Simulation summary

With r²SCAN+rVV10, we obtain for cubic HfO₂ (110) on a tetragonal AlInAs₂ (100) [zincblende (110)] substrate a work of separation of 1.31 J/m², a shortest distance across of 1.71 Å and an interface dipole of -2.57 eV.

With r²SCAN+rVV10, we obtain for hexagonal Ti₂GaC (0001) on an α-W (111) substrate, lattice match 3 a work of separation of 4.31 J/m², a shortest distance across of 2.51 Å and a contact potential of 0.529 eV.

Calculations on orthorhombic Ag₂SeO₄ (001) on a hexagonal MoTe₂ (0001) substrate with r²SCAN+rVV10 yield a work of separation of 0.511 J/m², a shortest distance across of 3.00 Å and an interface dipole of 1.13 eV.

With r²SCAN+rVV10, we obtain for cubic LaZn (110) on a cubic CuI (110) substrate (remark: this method failed a lab check: work of separation) a work of separation of 1.38 J/m².

Calculations on Ama2 Sr2GeSe4(100) on Pnnm PtO2(010) with r²SCAN+rVV10 yield a work of separation of 1.36 J/m², a shortest distance across of 1.88 Å and an interface dipole of -2.46 eV.

Calculations on monoclinic Cu₂GeS₃ (010) on a tetragonal CuAlS₂ (110) substrate with r²SCAN+rVV10 yield a work of separation of 1.43 J/m², a shortest distance across of 2.25 Å and an interface dipole of 0.289 eV.

With r²SCAN+rVV10, we obtain for orthorhombic Na₃AgO₂ (112) on a cubic Ge (110) substrate a work of separation of 1.32 J/m², a shortest distance across of 1.81 Å and an interface dipole of -2.20 eV.

With r²SCAN+rVV10, we obtain for orthorhombic Cu₃Sn (100) on a cubic FeNi₃ (110) substrate a work of separation of 3.49 J/m², a shortest distance across of 2.42 Å and a contact potential of 0.291 eV.